Computed values

alpha-PbO2-type SnO2 in Pbcn, -1.2% uniaxial strain along [001] by LAK -> absorption edge at α = 10 μm⁻¹ 4.588 eV, optical reflectance for 589 nm light 10.48 %, optical constant n at 589 nm 1.958, extinction coefficient k at 589 nm 0.000, optical constant n at 193 nm 2.168, extinction coefficient k at 193 nm 0.425 [experiment: unstrained SnO2 (P42/mnm): refractive index 2 (mean index)]
SiNH₆F in R3m by r²SCAN-L -> absorption edge at α = 10 μm⁻¹ 6.737 eV, optical reflectance for 589 nm light 4.859 %, optical constant n at 589 nm 1.566, extinction coefficient k at 589 nm 0.000, optical constant n at 193 nm 1.953, extinction coefficient k at 193 nm 0.097
cubic SrTiO3 in Pm-3m, +3% shear strain between [001] and [110] by SOGGA11-X -> absorption edge at α = 10 μm⁻¹ 6.039 eV, optical reflectance for 589 nm light 12.00 %, optical constant n at 589 nm 2.060, extinction coefficient k at 589 nm 0.000, optical constant n at 193 nm 2.826, extinction coefficient k at 193 nm 0.449 [experiment: unstrained SrTiO3 (cubic perovskite, Pm-3m): refractive index 2.38 (at 633 nm, 298 K)]
potassium copper carbide (KCuC₂) in P4/mmm by r2SCAN -> absorption edge at α = 10 μm⁻¹ 2.229 eV, optical reflectance for 589 nm light 21.05 %, optical constant n at 589 nm 2.692, extinction coefficient k at 589 nm 0.087, optical constant n at 193 nm 1.494, extinction coefficient k at 193 nm 0.343
BaHfAs2O8 in P-3m1, on the lattice of BaHfP2O8 by r2SCAN -> absorption edge at α = 10 μm⁻¹ 6.179 eV, optical reflectance for 589 nm light 8.314 %, optical constant n at 589 nm 1.810, extinction coefficient k at 589 nm 0.000, optical constant n at 193 nm 2.536, extinction coefficient k at 193 nm 0.459
InAl₅P₂As₄ in P3m1, -1.5% (0001) biaxial strain, out-of-plane dimension fixed by DD-PBE0 -> absorption edge at α = 10 μm⁻¹ 3.238 eV, optical reflectance for 589 nm light 27.37 %, optical constant n at 589 nm 3.194, extinction coefficient k at 589 nm 0.033, optical constant n at 193 nm 1.727, extinction coefficient k at 193 nm 2.918
MgSnSi₂O₇ in C2 by HSE06 -> absorption edge at α = 10 μm⁻¹ 6.768 eV, optical reflectance for 589 nm light 6.275 %, optical constant n at 589 nm 1.669, extinction coefficient k at 589 nm 0.000, optical constant n at 193 nm 1.951, extinction coefficient k at 193 nm 0.070
TiGeO₄ in I4̄ by GW (G0W0@HSE06) -> absorption edge at α = 10 μm⁻¹ 8.432 eV, optical reflectance for 589 nm light 4.160 %, optical constant n at 589 nm 1.512, extinction coefficient k at 589 nm 0.000, optical constant n at 193 nm 1.676, extinction coefficient k at 193 nm 0.000